Simulation summary

At the r²SCAN level, LaAu4Ga4 (space group P42/nmc, tetragonal) shows a minimum Au–Ga interatomic distance of 2.58 Å and a minimum La–Au interatomic distance of 3.31 Å.
According to r²SCAN, LaMg6Si2 (space group P4/mmm) has a Si–Si nearest-neighbor distance of 2.38 Å, a minimum Mg–Si interatomic distance of 2.74 Å, a Mg–Mg nearest-neighbor distance of 3.08 Å and a minimum La–Si interatomic distance of 3.30 Å.
According to r2SCAN+rVV10, Na2DyTmSe4 (space group P2/m, monoclinic) has a minimum Tm–Se interatomic distance of 2.82 Å, a minimum Dy–Se interatomic distance of 2.85 Å and a minimum Na–Se interatomic distance of 2.98 Å.
At the r²SCAN level, Ti3MoGa4 (space group Pmn21, orthorhombic) shows a Ga–Ga nearest-neighbor distance of 2.64 Å, a minimum Ti–Ga interatomic distance of 2.66 Å and a minimum Mo–Ga interatomic distance of 2.68 Å.
At the r²SCAN level, Pt2B (space group Pnma, orthorhombic) shows a minimum Pt–B interatomic distance of 2.03 Å.
At the r²SCAN level, Ba4Au3Sn (space group Pmm2, orthorhombic) shows a minimum Au–Sn interatomic distance of 2.97 Å, an Au–Au nearest-neighbor distance of 2.99 Å and a minimum Ba–Au interatomic distance of 3.42 Å.
According to r²SCAN, U2PtCu3Si4 (space group P-4m2, tetragonal) has a Si–Si nearest-neighbor distance of 2.38 Å, a minimum Cu–Si interatomic distance of 2.40 Å, a minimum Pt–Si interatomic distance of 2.42 Å and a minimum U–Si interatomic distance of 3.06 Å.
At the r²SCAN level, NaNb6O15F (space group Amm2, orthorhombic) shows a minimum Nb–O interatomic distance of 1.88 Å, a minimum Nb–F interatomic distance of 1.95 Å and a minimum Na–O interatomic distance of 2.52 Å.
According to r²SCAN, Sr6MgAl2 (space group Immm, orthorhombic) has an Al–Al nearest-neighbor distance of 2.62 Å, a minimum Sr–Al interatomic distance of 3.40 Å and a minimum Sr–Mg interatomic distance of 3.69 Å.
At the r²SCAN level, LaAlWO6 (space group P312, trigonal) shows a minimum Al–O interatomic distance of 1.90 Å, a minimum W–O interatomic distance of 1.92 Å and a minimum La–O interatomic distance of 2.45 Å.
According to r2SCAN+rVV10, Cs4Ca3InBr12 (space group Im-3m, cubic) has a minimum Ca–Br interatomic distance of 2.83 Å, a minimum In–Br interatomic distance of 2.84 Å and a minimum Cs–Br interatomic distance of 4.01 Å.
At the r²SCAN level, CaMg2Zn (space group Cmcm, orthorhombic) shows a minimum Mg–Zn interatomic distance of 2.76 Å and a minimum Ca–Zn interatomic distance of 3.22 Å.